Calculated properties

| compound | symmetry | case | theory | remark | effective mass of electrons [mₑ] |
|---|---|---|---|---|---|
| orthorhombic C₂Cl₂FNS | P2₁2₁2₁, #19 | - | rVV10 | - | 2.63 |
| Cs2AgBiBr6 | Fm-3m | +2.4% biaxial strain in the (001) plane | PBEsol | - | 0.28 |
| triclinic C₆H₂B₂Cl₂Se₄ | P1̄, #2 | ε_biax = -3% in the (001) plane, all other strains zero | LDA | doubtful | 1.25 |
| CuSiAsS | R3m | - | r2SCAN | - | 0.25 |
| tetragonal Cs₂TaOCl₅ | I4mm, #107 | - | PBEsol | - | 1.49 |
| orthorhombic ordered K₀.₂Na₀.₈I | Immm, #71 | - | r2SCAN | - | 0.30 |
| post-perovskite magnesium metagermanate | - | external pressure of 4 GPa | PBEsol | - | 0.29 |
| Ti2Pd2GaSb | Ama2 | - | PBEsol | doubtful: it relaxed to a cell whose proportions differ from the given one's by over 8% | 1.05 |
| trigonal Sb₄TeSe₃Cl₄ | P3m1, #156 | - | rVV10 | - | 0.24 |
| monoclinic C₆H₄BBrO₂ | C2/c, #15 | ε_biax = -2.25% in the (001) plane, all other strains zero | TASK | - | 2.16 |
| monoclinic C₄H₁₁NO₂ | P2₁/c, #14 | external pressure of 3 GPa | r2SCAN+D3(BJ) | - | 1.20 |
| orthorhombic Rb₂SiAsP | Ima2, #46 | constrained to the K₂SiAsP lattice | r2SCAN | - | 0.70 |
| monoclinic Ba₂SrCaS₄ | P2/m, #10 | - | HSE06 | doubtful | 0.43 |
| rhombohedral ZrTeFI | R3m, #160 | - | r2SCAN+D3(BJ) | - | 1.13 |
| orthorhombic lithium cyanide | Pnma, #62 | shear strain of +3.6% between the [001] and [010] directions | TM | - | 1.40 |
| tetragonal scheelite bismuth vanadate | I4₁/a, #88 | uniaxial strain ε = -2% along [001] | HSE06 | - | 1.08 |
| trigonal LuInCr₂O₈ | P3̄m1, #164 | - | optB88-vdW | - | 1.26 |
| rhombohedral COSe | R3m, #160 | external pressure of 4 GPa | rVV10 | - | 1.08 |
| AuSb3O6 | P2/m | at 15 GPa | r2SCAN | - | 1.41 |
| orthorhombic ordered Mg₀.₅Zn₀.₅S | Pmc2₁, #26 | uniaxial strain ε = -2.4% along [010] | PBEsol+D3(BJ) | - | 0.21 |
| rhombohedral Li₃CrO₃H₃ | R3, #146 | - | HSE06 | doubtful | 4.63 |
| Sn2SeTe | Cm | - | HSE06 | - | 0.18 |
| monoclinic SnGe₄SiN₈ | Pm, #6 | - | PBEsol | - | 0.26 |
| monoclinic C₆H₈N₂O₂ | P2₁/c, #14 | - | r2SCAN+D3(BJ) | - | 2.61 |